[r2SCAN] diamond (carbon), Ge_C–O_C pair, charge -1, C1 symmetry, atom: the defect's O, with 1 C and 1 Ge as neighbours: bond angle θ(C-O-Ge) = 118 °